- Ga4CdP4Se (#160), strained +3.6% in shear between [1-100] and [11-20]: HSE06 computed bandgap energy 2.0 eV
- IrRu3Sc4 (#229): r2SCAN computed bandgap energy 0.0 eV